Simulation summary

compound  theory  log10 of the holes per cm³  log10 of the compensating charge per cm³  supersaturation [eV]
4H-SiC, doped with 10^20.15 cm⁻³ Al, grown at 2200 °C with anion share 1  VASP (PBEsol)  19.66  16.11  -0.562